Computed values

## interstitial F at the metastable form of the coincidence interface of Al-terminated θ-CuAl2(001) with Ta-terminated WC-type TaN(0001), 1 solute per 1.08 nm², 3:15 surface unit cell match, twist angle 15°, TaN strain 0.1% and -3.7%
r²SCAN results
remark: not checked against measurements; an idealized interface, with no sites tried inside the TaN; the clean interface may be only metastable; the host has moments that may be an artifact; the conductor would break within itself first; the fracture surfaces are metastable
free-surface segregation energy from an interstitial site in bulk CuAl2 (negative if bound) (solute on the TaN fracture surface): -1.93 eV

## interstitial C at the coincidence interface of Al-terminated θ-CuAl2(001) with O-terminated α-quartz SiO2(0001), 1 solute per 1.08 nm², 3:5 surface unit cell match, twist angle 15°, SiO2 strain 3.5% and -0.4%
r²SCAN results
remark: not checked against measurements; an idealized interface, with no sites tried inside the SiO2; the partner has distorted; the conductor would break within itself first; the fracture surfaces are metastable; the bare oxygen-rich face may have a lower form
free-surface segregation energy from an interstitial site in bulk CuAl2 (negative if bound) (solute on the CuAl2 fracture surface): -0.18 eV